IrAsO4 (C2/c) was studied in hybrid DFT (HSE06), where its DOS near EF (about ±0.4 eV) equals 0.245 states/eV per atom. Within DFT-PBEsol, PdIr6Sn4 (P3m1) is found to have a DOS near EF (about ±0.4 eV) of 0.664 states/eV per atom. Within rVV10, VSn4S10 (P-3m1) is found to have a DOS near EF (about ±0.4 eV) of 0.225 states/eV per atom, a spin polarization near EF of 79.65 % and a largest single-site spin moment (m_max) of 1.288 μ_B. HfZr2NbTe8 (P2/m) was studied in r²SCAN+D3(BJ), where its DOS near EF (about ±0.4 eV) equals 0.420 states/eV per atom, its Voigt–Reuss–Hill shear modulus equals 21.79 GPa, its VRH Young's modulus equals 52.03 GPa and its Poisson's ratio (Hill) equals 0.194. Within DFT (r2SCAN), Cr2Pt9Cu (P4/mmm) is found to have a DOS near EF (about ±0.4 eV) of 1.034 states/eV per atom, a spin polarization near EF of 31.50 % and a largest single-site spin moment (m_max) of 3.078 μ_B. ordered In4.5Ga0.5Pb (P4/mmm) was studied in DFT-PBEsol, where its DOS near EF (about ±0.4 eV) equals 0.476 states/eV per atom. Within OFR2, MnCo3Ga2 (P-3m1) (P = 1.5 GPa) is found to have a DOS near EF (about ±0.4 eV) of 0.625 states/eV per atom, a spin polarization near EF of 32.71 % and a largest single-site spin moment (m_max) of 2.969 μ_B. Within TM, ordered HfZr0.25Ti0.75O (Cm) (-1.6% equibiaxial strain in (010)) is found to have a DOS near EF (about ±0.4 eV) of 0.331 states/eV per atom.